| crystal | space group | case | functional | remark | result |
|---|---|---|---|---|---|
| gaseous GeHI2 | - | name: diiodogermyl radical | PBE0-D3(BJ)//ωB97X-D3(BJ) | not checked against measurements; probably a little low, as the bonds to iodine come out too short | vertical electron affinity 2.28 eV; anion vertical detachment energy 3.47 eV |
| gaseous Mo(O2CH)3 | - | name: tris(formato)molybdenum | binary-encounter-Bethe (BEB) theory on Hartree-Fock orbitals with an ωB97M-V threshold | not checked against measurements; Hartree-Fock's electronic state may differ from DFT's | total electron-impact ionization cross section at 10 eV 0.0611 Å²; total electron-impact ionization cross section at 12 eV 0.189 Å²; total electron-impact ionization cross section at 15 eV 0.929 Å²; total electron-impact ionization cross section at 20 eV 3.47 Å²; total electron-impact ionization cross section at 30 eV 8.64 Å²; total electron-impact ionization cross section at 50 eV 13.9 Å² |
| wurtzite CoO(0001) with 5.7 bridging OH per nm² (a model of cobalt's native oxide) | - | reaction [C2H3O2]* + Hf(NMe2)4 → NMe2* + [C2H3O2]Hf(NMe2)3* (Hf(NMe2)4 = tetrakis(dimethylamido)hafnium) at a full inhibitor layer of acetic acid (bound by AcOH + OH* → C2H3O2* + H2O; 5.7 per nm²), less one molecule per cell,, 1.40 nm² cell, gas at 10 Pa | transition-state theory on rev-vdW-DF2//r2SCAN+rVV10 | not checked against measurements; from a constrained structure, not a true saddle; other bonds change too; the top may be a constrained point on the way into the layer; this method nearly closes the oxide's gap; with estimated vibrations | log10 of the rate constant of the reaction from the adsorbed state in s⁻¹ (250 °C) -16.9 |
| CH₃NCH/RhAl(110) with mixed Al/Rh termination | - | - | r2SCAN+rVV10//rev-vdW-DF2 | the same calculation in rev-vdW-DF2 missed its lab check | formation energy (against CH4(g), NH3(g) and H2(g)) 2.15 eV |
| a free-standing (111) film of 5 cation layers cut from cubic P-43m HfO2 | - | at -4.5% biaxial strain, bare, held to its symmetry | one-shot HSE06 on r2SCAN+rVV10 orbitals and geometries | not checked against measurements; keeps its phase only while its symmetry is held; the k-mesh can miss a band edge | electron affinity (from the bulk band edge, polarization's positive face) 2.53 eV; electron affinity (from the bulk band edge, polarization's negative face) 2.16 eV |
| single gas-phase pair of neutral Be and Cd atoms | - | pair energy minus the sum of the isolated-atom energies, lowest state found | scalar-relativistic ωB97M-V | not checked against measurements | interaction energy (0.9 Å apart) 60.42 eV; interaction energy (1 Å apart) 39.28 eV; interaction energy (1.1 Å apart) 26.47 eV; interaction energy (1.2 Å apart) 18.38 eV; interaction energy (1.3 Å apart) 13.06 eV; interaction energy (1.4 Å apart) 9.438 eV |
| gaseous W(NH2)3⁺ | - | triplet, cation of: triamidotungsten | B2GP-PLYP-D3(BJ)//ωB97X-D3(BJ) | a ground state's spin is unsure | electronic energy of the singlet relative to the triplet 0.10 eV |
| gas-phase reaction [Y(NCO)3]2 → 2 Y(NCO)3 | - | - | a collision-limit estimate on CCSD(T)//PBE0-D3(BJ) | not checked against measurements; the dimer is a loose pair | log10 of an upper bound on the high-pressure rate constant in s⁻¹ (200 °C) -8.8; log10 of an upper bound on the high-pressure rate constant in s⁻¹ (300 °C) -4.0; log10 of an upper bound on the high-pressure rate constant in s⁻¹ (400 °C) -0.6 |
| NH₂ overlayer on TiN(100) with both N and Ti exposed | - | supercell area of 1.07 nm² | rev-vdW-DF2 | the surface itself rearranges; at best metastable in rev-vdW-DF2; a forced packing, past saturation | work function (13.0 per nm²) 2.90 eV; mean Bader charge per adsorbate (13.0 per nm²) -0.47 e |
| Cl⁻ formation from gaseous CF₂ClCF₂Cl by electron-induced ion-pair dissociation, leaving CF₂ClCF₂⁺ | - | parent molecule: 1,2-dichlorotetrafluoroethane | ωB97M-V//ωB97X-D3(BJ) | not checked against measurements | thermochemical threshold energy at 0 K 8.88 eV |
| amorphous InGaZnO_x (In/Ga/Zn molar ratio 10/1/1) | - | Zn atom (bonded to 4 O; 3.73 Å from the defect) at interstitial H (charge -1; as a hydroxyl; nearest metals In at 2.6 Å, In at 2.6 Å, In at 2.6 Å, In at 2.7 Å and In at 3.4 Å) | r²SCAN | such values missed their lab check; a learned potential made the glass; it may ionize in a larger cell; metals trap two of the electrons, and in HSE06 such forms are almost never as stable as charge +1; the sign means little, as η is near 1 | quadrupole coupling C_Q of ⁶⁷Zn 20.4 MHz; field-gradient asymmetry η 0.98 |
| amorphous InGaZnO_x (In/Ga/Zn molar ratio 5/1/3) | - | In atom (bonded to 6 O at 2.12 to 2.38 Å), non-defective cell, melt-quench realization 1 | HSE06 on r2SCAN geometries | such values missed their lab check, which had only other elements; a learned potential made the glass; the sign means little, as η is near 1 | quadrupole coupling C_Q of ¹¹⁵In 155 MHz |
| 4H-SiC | P63mc | Au on C's site, 4H polytype, hexagonal (h) C site, charge +3, no free-carrier scattering, averaged over directions | PBEsol (partly with r2SCAN force constants) + T-matrix and Boltzmann transport | the same calculation in r2SCAN missed its lab check on dopants that give free carriers; the defect's scattering is probably a little low; from a small supercell, whose images affect the defect strongly | lattice thermal conductivity at 300 K (1e17 defects/cm³) 418 W/(m K); lattice thermal conductivity at 300 K (1e18 defects/cm³) 392 W/(m K); lattice thermal conductivity at 300 K (1e19 defects/cm³) 306 W/(m K); lattice thermal conductivity at 300 K (1e20 defects/cm³) 123 W/(m K) |
| amorphous InGaZnO_x (In/Ga/Zn molar ratio 3/1/2) | - | Zn atom (neighbours O at 1.97, 1.99, 2.08 and 2.18 Å; H at 1.78 Å; nearest metal Zn at 2.82 Å; 1.78 Å from the defect) at interstitial H (charge -1; as H on metal; nearest metals Zn at 1.8 Å, In at 1.8 Å, Ga at 2.3 Å, Zn at 2.6 Å and In at 3.5 Å) | HSE06 ΔSCF on r2SCAN geometries | not checked against measurements; a learned potential made the glass; usually not the lowest form at this charge; without the cell's charged background, about 0.2 eV higher per unit of positive charge | core-level Zn 2p binding-energy shift (relative to its element's mean in the defect-free film) 0.20 eV |
| InGaZnO₄ in a low-density amorphous state at 5.24 g/cm³ | - | In atom (neighbours O at 2.09, 2.10, 2.10, 2.14 and 2.23 Å; nearest metal Zn at 2.93 Å; 3.35 Å from the defect) at interstitial H (charge 0; as H on metal; nearest metals Zn at 1.8 Å, Ga at 3.1 Å, Zn at 3.2 Å, In at 3.2 Å and In at 3.3 Å) | LAK on r2SCAN geometries | a learned potential made the glass; this form is never the stable one in HSE06 | net s spin on the atom (in its PAW sphere) -0.001 electrons; net p spin on the atom (in its PAW sphere) -0.001 electrons; net d spin on the atom (in its PAW sphere) 0.000 electrons |
| amorphous SiO2 with 4.1 OH per nm² | - | Cl atom (bonded to Ga; one of 3 alike) of intact adsorbed GaCl3, coverage 0.69 per nm² | r2SCAN+rVV10 | one small patch, and a learned potential made the glass; the surface is metastable, as it has a lower form | bond length Cl-Ga 2.13 Å; height above the adsorbate-free surface's top heavy atom 1.9 Å |
| P42/nmc-phase Hf₀.₅Zr₀.₅O₂ whose cation sites are 6.25% Ca and whose O sites are 3.12% vacant, the vacancies compensating the dopant | - | polar-phase (001) in-plane lattice, ε∥ = -2%, this phase in its lowest-energy epitaxial orientation, single quasirandom Hf₁₅Zr₁₅Ca₂O₆₂ supercell | r2SCAN+rVV10 | the tetragonal cell is distorted, and is tetragonal only on average | volume per cation site 33.06 Å³; mean in-plane stress (positive if tensile) -5.2 GPa |
| amorphous organosilicate dielectric (SiCOH) averaging 0.67 methyl groups per silicon atom (simulated as Si₂₇C₁₈O₄₅H₅₄) | - | reaction Si-O + HCl → Si-Cl + H-O of one molecule with one Si-O bond, lowest obtained in a survey of bonds of the same type | r2SCAN on r2SCAN+rVV10 geometries | the same calculation in r2SCAN+rVV10 missed its lab check on reaction energies; the glass is a bond-switching model | reaction energy (from the free gas and the empty glass, negative if favourable) -0.01 eV |
| gas-phase dissociation AsH(NMe2) → AsH + NMe2 | - | - | CCSD(T)//ωB97X-D3(BJ) | not checked against measurements | bond dissociation energy at 0 K 2.33 eV |
| Si | - | substitutional gold dopant neighboring hydrogen at an interstitial site, charge -1, spin 1/2, about C1 symmetry, nucleus: Si with 4 Si at 2.36 to 2.37 Å, 3.81 Å from the atom with the most spin | PBEsol on HSE06 geometries | - | net spin on the atom (in its Voronoi cell) 0.033 electrons |
| amorphous In-Zn oxide (In:Zn = 1:1) | - | O atom (bonded to 2 In and 2 Zn; 3.46 Å from the defect) at interstitial H (charge +1; as a hydroxyl; nearest metals Zn at 2.5 Å, Zn at 2.5 Å, In at 2.8 Å, In at 2.9 Å and In at 3.1 Å) | LAK on r2SCAN geometries | such values missed their lab check; a learned potential made the glass | quadrupole coupling C_Q of ¹⁷O 2.16 MHz |
| amorphous InGaZnO_x (In/Ga/Zn molar ratio 3/1/1) | - | O atom (bonded to 1 In and 2 Zn; 2.73 Å from the defect) at interstitial H (charge -1; as H on metal; nearest metals In at 1.9 Å, In at 2.0 Å, In at 2.7 Å, Zn at 2.9 Å and In at 3.2 Å) | r²SCAN | not checked against measurements; a learned potential made the glass; usually not the lowest form at this charge; includes a lasting rearrangement of the glass; without the cell's charged background, about 0.2 eV higher per unit of positive charge; with the core hole its sign may differ | initial-state O 1s binding-energy shift (relative to its element's mean in the defect-free film) -0.71 eV; initial-state O 1s binding-energy shift (relative to the same atom without the defect) -0.13 eV |
| polar orthorhombic (Pca21) Hf₀.₅Zr₀.₅O₂ with Cr on 6.25% of the cation sites and compensating vacancies on 1.56% of the O sites | - | no applied stress, Hf₁₅Zr₁₅Cr₂O₆₃ quasirandom supercell (one configuration), homogeneous reversal via polar-spacer layer interchange | GGA-PBEsol | not checked against measurements; another path to the same state is lower | switching barrier 88.6 meV per formula unit |
| freestanding (111)-oriented film of cubic ZrO₂ (P-43m, 2 cation layers thick) | - | pristine surface | r2SCAN+rVV10 | not checked against measurements; the film left that phase as it relaxed, and what it became depends on the search | mean bond length in cation layer 1 (counted from the surface, mean of both faces) 2.177 Å |
| amorphous InGaZnO_x (In/Ga/Zn molar ratio 1/2/1) | - | Ga atom (with a share of the trapped electrons; neighbours O at 1.87, 1.88 and 1.93 Å; nearest metal In at 2.56 Å; 4.06 Å from the defect) at interstitial H (charge -1; as a hydroxyl; nearest metals Zn at 2.3 Å, Ga at 2.4 Å, Zn at 2.9 Å, In at 2.9 Å and Ga at 3.0 Å) | r²SCAN | a learned potential made the glass; metals trap two of the electrons, and in HSE06 such forms are almost never as stable as charge +1; includes a lasting rearrangement of the glass | gain of s electrons in the atom's sphere (relative to the same atom without the defect) 0.08 |
| reaction As(SH)₃(g) + e⁻ → As(SH)₂⁻(g) + SH(g) | - | - | PBE0-D3(BJ)//ωB97X-D3(BJ) | not checked against measurements | thermochemical threshold energy at 0 K 0.77 eV |
| gas-phase dissociative electron attachment e⁻ + Nb(NMe2)4 → Nb(NMe2)3⁻ + NMe2 | - | - | ωB97M-V//ωB97X-D3(BJ) | not checked against measurements; a ground state's spin is unsure | thermochemical threshold energy at 0 K 3.36 eV |
| gas-phase dissociative ionization e⁻ + tBuCHO → (CH3)2CCHO + CH3⁺ + 2 e⁻ | - | parent molecule: 2,2-dimethylpropanal | ωB97M-V//ωB97X-D3(BJ) | - | thermochemical threshold energy at 0 K 12.87 eV |
| *CH₃NCH₂ → *CH₃NCH + *H on NbSi₂(10-12) (Si-terminated) | - | - | r2SCAN+rVV10//rev-vdW-DF2 | not checked against measurements | reaction energy (each species adsorbed separately) -0.13 eV |
| the reaction Hacac* → acac* + H* on Ru(0001) | - | Hacac: acetylacetone (enol), acac: acetylacetonate | rev-vdW-DF2 | - | O-H distance in the transition state (breaking bond) 1.34 Å; magnitude of the transition state's imaginary frequency (rigid slab) 1246 cm-1; net Bader charge on the adsorbate in the transition state -0.85 e; zero-point correction to the forward barrier -0.18 eV |
| thermal ALD of RuAl on Al-terminated RuAl(100) from [RuCl2(CO)3]2, then Al(CH3)3 | - | doses: 10 Pa for 2 s then 100 Pa for 10 s, with 5 s purges | a mean-field microkinetic model on r2SCAN+rVV10//rev-vdW-DF2 (worse than guessing on published processes) | this model missed its lab check; growth from the precursor alone may be false; the model has no sink for the precursor's carbon, so any that stays limits growth; saturation is unsure, as dense layers rebuild the surface; no growth of RuAl, with solid C favoured; that may be false, as this functional puts deposition too far uphill; the co-reactant alone keeps depositing its own metal | net Al growth per cycle (300 °C) 0.00 atoms/nm²; net Ru growth per cycle (300 °C) 0.00 atoms/nm²; net Al growth per cycle (400 °C) 0.00 atoms/nm²; net Ru growth per cycle (400 °C) 0.00 atoms/nm² |
| a-TiO₂ (4.1 OH/nm²) | - | reaction Ru(tmm)(CO)3 → Ru(tmm)(CO)2* + CO (Ru(tmm)(CO)3 = tricarbonyl(trimethylenemethane)ruthenium) at a full inhibitor layer of pyridine (bound by pyridine + H* → C5H6N*; 1.4 per nm²), surface cell area 1.46 nm², p = 10 Pa | transition-state theory on optB88-vdW//r2SCAN+rVV10 | not checked against measurements; an unconfirmed saddle; one patch of a glass that a learned potential made; the reference layer relaxed to a lower form; with estimated vibrations | Arrhenius activation energy of the reaction from the adsorbed state (250 °C) 1.63 eV; log10 of the rate constant of the reaction from the adsorbed state in s⁻¹ (250 °C) -3.0; log10 of the reverse rate constant in s⁻¹ (250 °C) 7.1; log10 of the reaction probability per collision (250 °C) -13.3 |